First-principles data

bare Au(111) surface, ordered monolayer of the amine C6H7N (R-NH2 → RNH2*, R = phenyl)
functional: BEEF-vdW on rev-vdW-DF2 geometries
remark: this kind of calculation missed its lab check; without the herringbone reconstruction; at one density or more, no molecule is bonded to the surface; at one density or more, not every molecule is bonded to the surface
energetically most favorable coverage on a per-molecule basis (out of 3.43, 3.92 and 4.58): 3.92 molecules/nm²

gas-phase reaction TaCl₄I + HI → TaCl₃I₂ + HCl
functional: transition-state theory with Eckart tunneling on CCSD(T)//ωB97X-D3(BJ)
remark: the same calculation in ωB97M-V missed its lab check on rates; its basis overbinds saddles with such heavy atoms, so the barrier is probably too low
common logarithm of the high-pressure limiting rate coefficient in cm³ molecule⁻¹ s⁻¹ at 100 °C: -17.2
common logarithm of the high-pressure limiting rate coefficient in cm³ molecule⁻¹ s⁻¹ at 200 °C: -16.5
common logarithm of the high-pressure limiting rate coefficient in cm³ molecule⁻¹ s⁻¹ at 300 °C: -15.9
common logarithm of the high-pressure limiting rate coefficient in cm³ molecule⁻¹ s⁻¹ at 400 °C: -15.5